Computed values

| Compound | Space group | Case | Method | Remark | Result |
|---|---|---|---|---|---|
| α-quartz SiO$_{2}$ | - | (S$_{\mathrm{O}}$ + Sn$_{\mathrm{Si}}$) complex, charge 0, atom: Sn with 3 O at 1.92 to 1.94 Å and 1 S at 2.31 Å, part of the defect | r2SCAN ΔSCF | such values missed their lab check, which had only other elements | core-level Sn 3d binding-energy shift (relative to Sn on Si's site at charge 0) -0.31 eV; initial-state part of the Sn 3d shift (relative to Sn on Si's site at charge 0) 0.00 eV; final-state (screening) part of the Sn 3d shift (relative to Sn on Si's site at charge 0) -0.31 eV |
| monoclinic HfO$_{2}$ | P2$_{1}$/c | (Al$_{\mathrm{Hf}}$ + Sn$_{\mathrm{Hf}}$) complex, charge -3, atom: Sn with 7 O at 2.17 to 2.71 Å, part of the defect | HSE06 ΔSCF on r2SCAN geometries | such values missed their lab check, which had only other elements | core-level Sn 3d binding-energy shift (relative to Sn on Hf's site at charge 0) -2.41 eV |
| rutile SnO$_{2}$ | P4$_{2}$/mnm | (Sb$_{\mathrm{Sn}}$ + V$_{\mathrm{O}}$) complex, charge +1, atom: Sn with 5 O at 2.00 to 2.07 Å, 2.2 Å from the defect | HSE06 ΔSCF on r2SCAN geometries | such values missed their lab check, which had only other elements | core-level Sn 3d binding-energy shift (relative to the perfect crystal) 0.57 eV |
| alpha-SnO | P4/nmm | (V$_{\mathrm{O}}$ + V$_{\mathrm{Sn}}$) complex, charge 0, atom: Sn with 4 O at 2.09 to 2.32 Å, 3.8 Å from the defect | r2SCAN ΔSCF | such values missed their lab check, which had only other elements | core-level Sn 3d binding-energy shift (relative to the perfect crystal) -0.23 eV; initial-state part of the Sn 3d shift (relative to the perfect crystal) -0.25 eV; final-state (screening) part of the Sn 3d shift (relative to the perfect crystal) 0.02 eV |